Computed values

At the DFT (PBE) level, KB2H7 (space group Imm2) shows a crystal density of 0.91 g cm⁻³ and a cohesive energy of 3.17 eV/atom. According to DFT (PBE), orthorhombic SrOsH8 (space group Ccce) has a crystal density of 4.97 g cm⁻³, an E_compound − E_competing phases of -25 meV per atom and a cohesive energy of 3.10 eV/atom. At the DFT (PBE) level, TaB (space group Fm-3m) shows a crystal density of 13.11 g cm⁻³, an E_compound − E_competing phases of 154 meV per atom, a cohesive energy of 7.86 eV/atom and a D(EF) of 0.17 per eV per atom. As measured, TaB (CrB type, Cmcm) has a density of 14190 kg/m³. According to DFT (PBEsol), monoclinic CaHf2TaN5 (space group Cm) has a crystal density of 9.28 g cm⁻³. At the r²SCAN+U level, Rb2AgNiF5 (space group P4/mmm) shows a crystal density of 4.86 g cm⁻³ and an E_compound − E_competing phases of 36 meV per atom. According to r2SCAN meta-GGA, tetragonal LuOF (space group P4/nmm) has a crystal density of 10.60 g cm⁻³ and a cohesive energy of 6.70 eV/atom. According to r2SCAN meta-GGA, trigonal Nb2N (space group P-3m1) has a crystal density of 8.08 g cm⁻³, a cohesive energy of 6.80 eV/atom and a D(EF) of 0.398 per eV per atom. In the lab, Nb2N (hexagonal, P63/mmc) shows a density of 8.31 g/cm³ (theoretical (X-ray) density). According to r²SCAN+rVV10, trigonal Hf2BCl2 (space group P-3m1) has a crystal density of 7.83 g cm⁻³, an E_compound − E_competing phases of -83 meV per atom, a cohesive energy of 6.08 eV/atom and a D(EF) of 0.20 per eV per atom. According to r2SCAN meta-GGA, RaCuSi2O6 (space group P4/mmm) has a crystal density of 5.03 g cm⁻³ and a cohesive energy of 5.83 eV/atom. At the r²SCAN+rVV10 level, monoclinic ordered B2Se2.5S0.5 (space group P21/m) shows a crystal density of 3.28 g cm⁻³, an E_compound − E_competing phases of 72 meV per atom and a cohesive energy of 4.35 eV/atom. According to optB86b-vdW, orthorhombic SnO (space group Pca21) has a crystal density of 5.82 g cm⁻³ and an E_compound − E_competing phases of 22 meV per atom. Experiment gives SnO (tetragonal, P4/nmm) a density of 6.45 g/cm³ (298 K). According to r2SCAN meta-GGA, La8Ni8I3 (space group P-6m2) has a crystal density of 6.30 g cm⁻³, an E_compound − E_competing phases of 36 meV per atom, a cohesive energy of 4.45 eV/atom and a D(EF) of 0.95 per eV per atom. At the r²SCAN+D4 level, CON2S2 (space group P-1) shows a crystal density of 1.99 g cm⁻³ and an E_compound − E_competing phases of 383 meV per atom. According to DFT (PBEsol), hexagonal KTi4As5 (space group P-6m2) has a crystal density of 5.26 g cm⁻³ and a D(EF) of 0.66 per eV per atom. At the r2SCAN meta-GGA level, trigonal Na2PuF6 (space group P-3) shows a crystal density of 5.93 g cm⁻³, an E_compound − E_competing phases of -45 meV per atom and a cohesive energy of 4.74 eV/atom. At the r2SCAN meta-GGA level, trigonal TlLaOSe (space group P-3m1) shows a crystal density of 7.07 g cm⁻³, an E_compound − E_competing phases of 26 meV per atom and a cohesive energy of 5.11 eV/atom. According to r2SCAN meta-GGA, hexagonal V4IrGaC2 (space group P-6m2) has a crystal density of 8.81 g cm⁻³, an E_compound − E_competing phases of 1 meV per atom, a cohesive energy of 6.10 eV/atom and a D(EF) of 0.51 per eV per atom. At the r²SCAN+rVV10 level, rhombohedral CrTe3 (space group R-3) shows a crystal density of 6.67 g cm⁻³, an E_compound − E_competing phases of 182 meV per atom, a cohesive energy of 2.92 eV/atom and a D(EF) of 0.63 per eV per atom. At the r2SCAN meta-GGA level, Ni2MnSn (space group P4/mmm) shows a crystal density of 8.81 g cm⁻³, an E_compound − E_competing phases of 32 meV per atom, a cohesive energy of 4.17 eV/atom and a D(EF) of 0.45 per eV per atom. At the r²SCAN+rVV10 level, tetragonal Pd4O3Cl2 (space group I-4m2) shows a crystal density of 6.58 g cm⁻³, an E_compound − E_competing phases of 65 meV per atom and a cohesive energy of 3.80 eV/atom. At the r²SCAN+rVV10 level, monoclinic CsTlP2S6 (space group C2) shows a crystal density of 3.69 g cm⁻³ and a cohesive energy of 3.49 eV/atom. At the r²SCAN+U level, orthorhombic RbCr2F6 (space group P212121) shows a crystal density of 3.27 g cm⁻³ and an E_compound − E_competing phases of 55 meV per atom. According to DFT (PBE), cubic ZrB12 (space group Fm-3m) has a crystal density of 3.62 g cm⁻³, an E_compound − E_competing phases of 15 meV per atom, a cohesive energy of 6.46 eV/atom and a D(EF) of 0.10 per eV per atom. As measured, ZrB12 (Fm-3m) has a density of 3.63 g/cm³ (D2f (UB12 type), X-ray density). At the DFT (PBE) level, tetragonal RbNaTe (space group P4/nmm) shows a crystal density of 3.41 g cm⁻³, an E_compound − E_competing phases of -35 meV per atom and a cohesive energy of 2.43 eV/atom.